DFT results

According to r2SCAN+rVV10, beryllium iodide (BeI2) [I41/acd, #142] has a per-axis rms displacement of Be atoms from equilibrium at 0 K of 0.074 angstrom and a per-axis rms displacement of I atoms from equilibrium at 0 K of 0.046 angstrom.
At the r2SCAN meta-GGA level, InAg2BSe4 [I-4, #82] shows a per-axis rms displacement of Ag atoms from equilibrium at 0 K of 0.056 angstrom, a per-axis rms displacement of In atoms from equilibrium at 0 K of 0.043 angstrom, a per-axis rms displacement of B atoms from equilibrium at 0 K of 0.061 angstrom and a per-axis rms displacement of Se atoms from equilibrium at 0 K of 0.045 angstrom.
According to r2SCAN meta-GGA, ordered Sr0.5Ca0.5Al2O4 [Imm2, #44] has a per-axis rms displacement of Sr atoms from equilibrium at 0 K of 0.046 angstrom, a per-axis rms displacement of Ca atoms from equilibrium at 0 K of 0.048 angstrom, a per-axis rms displacement of Al atoms from equilibrium at 0 K of 0.044 angstrom and a per-axis rms displacement of O atoms from equilibrium at 0 K of 0.059 angstrom.
At the r2SCAN meta-GGA level, Zn3Hf3C [Fd-3m, #227] shows a per-axis rms displacement of Hf atoms from equilibrium at 0 K of 0.029 angstrom, a per-axis rms displacement of Zn atoms from equilibrium at 0 K of 0.042 angstrom and a per-axis rms displacement of C atoms from equilibrium at 0 K of 0.053 angstrom.
At the r2SCAN+U level, RuNiBa2O6 [R-3m, #166] shows a per-axis rms displacement of Ba atoms from equilibrium at 0 K of 0.038 angstrom, a per-axis rms displacement of Ni atoms from equilibrium at 0 K of 0.039 angstrom, a per-axis rms displacement of Ru atoms from equilibrium at 0 K of 0.031 angstrom and a per-axis rms displacement of O atoms from equilibrium at 0 K of 0.062 angstrom.
At the r2SCAN meta-GGA level, scandium aluminate (ScAlO3) [R-3, #148] shows a per-axis rms displacement of Sc atoms from equilibrium at 0 K of 0.040 angstrom, a per-axis rms displacement of Al atoms from equilibrium at 0 K of 0.043 angstrom and a per-axis rms displacement of O atoms from equilibrium at 0 K of 0.051 angstrom.
At the r2SCAN meta-GGA level, NaZnSiO4H [P212121, #19] shows a per-axis rms displacement of Na atoms from equilibrium at 0 K of 0.071 angstrom, a per-axis rms displacement of Zn atoms from equilibrium at 0 K of 0.043 angstrom, a per-axis rms displacement of H atoms from equilibrium at 0 K of 0.120 angstrom, a per-axis rms displacement of Si atoms from equilibrium at 0 K of 0.044 angstrom and a per-axis rms displacement of O atoms from equilibrium at 0 K of 0.061 angstrom.
According to r2SCAN+rVV10, CaRe3(OH)3S4·3H2O [P-3, #147] has a per-axis rms displacement of Ca atoms from equilibrium at 0 K of 0.051 angstrom, a per-axis rms displacement of Re atoms from equilibrium at 0 K of 0.028 angstrom, a per-axis rms displacement of O atoms from equilibrium at 0 K of 0.072 angstrom, a per-axis rms displacement of H atoms from equilibrium at 0 K of 0.145 angstrom and a per-axis rms displacement of S atoms from equilibrium at 0 K of 0.048 angstrom.
At the r2SCAN meta-GGA level, InScO3 [R-3, #148] shows a per-axis rms displacement of Sc atoms from equilibrium at 0 K of 0.040 angstrom, a per-axis rms displacement of In atoms from equilibrium at 0 K of 0.032 angstrom and a per-axis rms displacement of O atoms from equilibrium at 0 K of 0.054 angstrom.
According to r2SCAN meta-GGA, Mn13Y10C18 [I-43m, #217] has a per-axis rms displacement of Y atoms from equilibrium at 0 K of 0.034 angstrom, a per-axis rms displacement of Mn atoms from equilibrium at 0 K of 0.038 angstrom and a per-axis rms displacement of C atoms from equilibrium at 0 K of 0.055 angstrom.
At the r2SCAN meta-GGA level, PtBaF [R-3m, #166] shows a per-axis rms displacement of Ba atoms from equilibrium at 0 K of 0.039 angstrom, a per-axis rms displacement of Pt atoms from equilibrium at 0 K of 0.032 angstrom and a per-axis rms displacement of F atoms from equilibrium at 0 K of 0.071 angstrom.
According to r2SCAN meta-GGA, CuY3GeS7 [P63, #173] has a per-axis rms displacement of Y atoms from equilibrium at 0 K of 0.041 angstrom, a per-axis rms displacement of Cu atoms from equilibrium at 0 K of 0.050 angstrom, a per-axis rms displacement of Ge atoms from equilibrium at 0 K of 0.040 angstrom and a per-axis rms displacement of S atoms from equilibrium at 0 K of 0.051 angstrom.
According to r2SCAN+rVV10, TiInCoS3 [P21/m, #11] has a per-axis rms displacement of Co atoms from equilibrium at 0 K of 0.047 angstrom, a per-axis rms displacement of In atoms from equilibrium at 0 K of 0.056 angstrom, a per-axis rms displacement of Ti atoms from equilibrium at 0 K of 0.044 angstrom and a per-axis rms displacement of S atoms from equilibrium at 0 K of 0.051 angstrom.
According to r2SCAN+U, BaCoP2O7 [P-1] has a per-axis rms displacement of Ba atoms from equilibrium at 0 K of 0.038 angstrom, a per-axis rms displacement of Co atoms from equilibrium at 0 K of 0.044 angstrom, a per-axis rms displacement of P atoms from equilibrium at 0 K of 0.042 angstrom and a per-axis rms displacement of O atoms from equilibrium at 0 K of 0.060 angstrom.
According to r2SCAN+rVV10, NiS6F2 [C2/m, #12] has a per-axis rms displacement of Ni atoms from equilibrium at 0 K of 0.049 angstrom, a per-axis rms displacement of S atoms from equilibrium at 0 K of 0.057 angstrom and a per-axis rms displacement of F atoms from equilibrium at 0 K of 0.079 angstrom.
At the r2SCAN meta-GGA level, Cs3PuO4(OH)2·3H2O [C2/c, #15] shows a per-axis rms displacement of Cs atoms from equilibrium at 0 K of 0.049 angstrom, a per-axis rms displacement of Pu atoms from equilibrium at 0 K of 0.033 angstrom, a per-axis rms displacement of O atoms from equilibrium at 0 K of 0.075 angstrom and a per-axis rms displacement of H atoms from equilibrium at 0 K of 0.139 angstrom.
At the r2SCAN meta-GGA level, Al2Ca3As4 [Pnnm, #58] shows a per-axis rms displacement of Ca atoms from equilibrium at 0 K of 0.054 angstrom, a per-axis rms displacement of Al atoms from equilibrium at 0 K of 0.052 angstrom and a per-axis rms displacement of As atoms from equilibrium at 0 K of 0.042 angstrom.
At the r2SCAN meta-GGA level, BiSr3NaO6 [R-3c, #167] shows a per-axis rms displacement of Na atoms from equilibrium at 0 K of 0.063 angstrom, a per-axis rms displacement of Sr atoms from equilibrium at 0 K of 0.040 angstrom, a per-axis rms displacement of Bi atoms from equilibrium at 0 K of 0.026 angstrom and a per-axis rms displacement of O atoms from equilibrium at 0 K of 0.061 angstrom.
At the r2SCAN+rVV10 level, SnBaP2Se8 [P-3, #147] shows a per-axis rms displacement of Ba atoms from equilibrium at 0 K of 0.048 angstrom, a per-axis rms displacement of Sn atoms from equilibrium at 0 K of 0.041 angstrom, a per-axis rms displacement of P atoms from equilibrium at 0 K of 0.048 angstrom and a per-axis rms displacement of Se atoms from equilibrium at 0 K of 0.049 angstrom.
According to r2SCAN meta-GGA, primitive-mixed CuAu CZTS has a per-axis rms displacement of Cu atoms from equilibrium at 0 K of 0.053 angstrom, a per-axis rms displacement of Zn atoms from equilibrium at 0 K of 0.048 angstrom, a per-axis rms displacement of Sn atoms from equilibrium at 0 K of 0.038 angstrom and a per-axis rms displacement of S atoms from equilibrium at 0 K of 0.050 angstrom.
At the r2SCAN meta-GGA level, aluminum nitride (AlN) [Fm-3m, #225] shows a per-axis rms displacement of Al atoms from equilibrium at 0 K of 0.042 angstrom and a per-axis rms displacement of N atoms from equilibrium at 0 K of 0.047 angstrom.
According to r2SCAN+rVV10, BiSr2 [I4/mmm, #139] has a per-axis rms displacement of Sr atoms from equilibrium at 0 K of 0.049 angstrom and a per-axis rms displacement of Bi atoms from equilibrium at 0 K of 0.038 angstrom.
At the r2SCAN meta-GGA level, Ag6GeO4(SO4) [I41/amd] shows a per-axis rms displacement of Ag atoms from equilibrium at 0 K of 0.045 angstrom, a per-axis rms displacement of Ge atoms from equilibrium at 0 K of 0.038 angstrom, a per-axis rms displacement of S atoms from equilibrium at 0 K of 0.045 angstrom and a per-axis rms displacement of O atoms from equilibrium at 0 K of 0.064 angstrom.
At the r2SCAN+U level, MoAlO3 [P21/m, #11] shows a per-axis rms displacement of Al atoms from equilibrium at 0 K of 0.042 angstrom, a per-axis rms displacement of Mo atoms from equilibrium at 0 K of 0.032 angstrom and a per-axis rms displacement of O atoms from equilibrium at 0 K of 0.052 angstrom.
According to r2SCAN meta-GGA, BaZnP2O7 [P-1] has a per-axis rms displacement of Ba atoms from equilibrium at 0 K of 0.038 angstrom, a per-axis rms displacement of Zn atoms from equilibrium at 0 K of 0.045 angstrom, a per-axis rms displacement of P atoms from equilibrium at 0 K of 0.042 angstrom and a per-axis rms displacement of O atoms from equilibrium at 0 K of 0.060 angstrom.
At the r2SCAN meta-GGA level, Sr4N2S [Cmcm, #63] shows a per-axis rms displacement of Sr atoms from equilibrium at 0 K of 0.043 angstrom, a per-axis rms displacement of N atoms from equilibrium at 0 K of 0.068 angstrom and a per-axis rms displacement of S atoms from equilibrium at 0 K of 0.057 angstrom.
At the r2SCAN meta-GGA level, Dy2Fe2Si2C [C2/m] shows a per-axis rms displacement of Dy atoms from equilibrium at 0 K of 0.031 angstrom, a per-axis rms displacement of Fe atoms from equilibrium at 0 K of 0.038 angstrom, a per-axis rms displacement of Si atoms from equilibrium at 0 K of 0.048 angstrom and a per-axis rms displacement of C atoms from equilibrium at 0 K of 0.055 angstrom.
According to r2SCAN+U+rVV10, Co(HSeO3)2·2H2O [P21/c, #14] has a per-axis rms displacement of Co atoms from equilibrium at 0 K of 0.045 angstrom, a per-axis rms displacement of H atoms from equilibrium at 0 K of 0.135 angstrom, a per-axis rms displacement of Se atoms from equilibrium at 0 K of 0.043 angstrom and a per-axis rms displacement of O atoms from equilibrium at 0 K of 0.069 angstrom.
According to r2SCAN+rVV10, ordered MgTe0.5S0.5 [I-42d, #122] has a per-axis rms displacement of Mg atoms from equilibrium at 0 K of 0.062 angstrom, a per-axis rms displacement of Te atoms from equilibrium at 0 K of 0.043 angstrom and a per-axis rms displacement of S atoms from equilibrium at 0 K of 0.055 angstrom.
At the r2SCAN+U level, K2Li3FeO4 [P21/c] shows a per-axis rms displacement of K atoms from equilibrium at 0 K of 0.060 angstrom, a per-axis rms displacement of Li atoms from equilibrium at 0 K of 0.080 angstrom, a per-axis rms displacement of Fe atoms from equilibrium at 0 K of 0.040 angstrom and a per-axis rms displacement of O atoms from equilibrium at 0 K of 0.062 angstrom.
At the r2SCAN+U level, Co2SrF6 [P-31m, #162] shows a per-axis rms displacement of Sr atoms from equilibrium at 0 K of 0.042 angstrom, a per-axis rms displacement of Co atoms from equilibrium at 0 K of 0.044 angstrom and a per-axis rms displacement of F atoms from equilibrium at 0 K of 0.068 angstrom.
At the r2SCAN+rVV10 level, monoclinic NbTe2 [C2/m] shows a per-axis rms displacement of Nb atoms from equilibrium at 0 K of 0.038 angstrom and a per-axis rms displacement of Te atoms from equilibrium at 0 K of 0.037 angstrom.